DFT results

In<sub>2</sub>NAs (P-4m2, No. 115) was studied in PET-OMAD-S (machine-learned potential), where its G<sub>H</sub> equals 32.64 GPa, its VRH-averaged elastic modulus E equals 86.42 GPa, its C11 equals 141.9 GPa, its C12 equals 38.54 GPa, its C13 equals 65.19 GPa and its C33 equals 113.5 GPa.
K<sub>4</sub>ZnPAs (R3m, No. 160) was studied in PBE, where its G<sub>H</sub> equals 7.92 GPa, its VRH-averaged elastic modulus E equals 20.39 GPa, its C11 equals 29.17 GPa, its C12 equals 9.34 GPa and its C13 equals 6.75 GPa.
LiGePO<sub>5</sub> (Pnma, No. 62) was studied in CHGNet 0.3.0 (machine-learned potential), where its G<sub>H</sub> equals 54.76 GPa, its VRH-averaged elastic modulus E equals 138.9 GPa, its Poisson's ratio (Voigt–Reuss–Hill average) equals 0.269, its polycrystalline longitudinal sound velocity equals 6.698 km/s, its S-wave velocity of the polycrystalline material equals 3.768 km/s and its Debye characteristic temperature from elastic data equals 574.5 K.
Within MEAM (force field), Mn (Im-3m, No. 229) (remark: not the ground state) is found to have a G<sub>H</sub> of 39.73 GPa, a VRH-averaged elastic modulus E of 108.7 GPa, a C11 of 153.6 GPa, a C12 of 127.9 GPa and a C44 of 80.76 GPa. In experiments on Mn (I-43m), the shear modulus is 76.4 GPa and the Young's modulus is 200 GPa (293 K).